Computed values

Cu2HgTiSe2Te2 (C2); MACE-MPA-0 (machine-learned potential); formation energy -0.37 eV/atom
HfFe5 (F-43m, cubic); DFT-LDA; magnetic moment 1.52 μB per atom
BaZrPbO5 (C2/c, monoclinic), +1% biaxial strain in the (100) plane; DFT (PBEsol); CBM effective mass 0.35 mₑ
WRu2Ni3Al4 (P4mm, tetragonal); hybrid DFT (HSE06); average DOS within approximately ±0.2 eV of the Fermi level 0.365 states/eV per atom
InBN2 (R3m, rhombohedral); PET-OMAD-S (machine-learned potential); lowest optical phonon frequency at Γ (imaginary shown as negative) 190.5 cm⁻¹
lead sulfide (P63mc, hexagonal), +1% biaxial strain in the (0001) plane; rev-vdW-DF2; calculated VBM–CBM gap 0.20 eV [lab value: unstrained PbS (phase not stated): band gap = 0.41 eV (bulk value)]
GaBr2I (P63/mmc); DFT (PBEsol) (remark: doubtful: it relaxed to a cell whose proportions differ from the given one's by over 8%); calculated VBM–CBM gap 0.71 eV
Co2Rh3NiAl6 (Pm, monoclinic); PET-OMat-S (machine-learned potential) (remark: without LO-TO splitting); highest phonon wavenumber at q = 0 (without LO–TO splitting) 403 cm⁻¹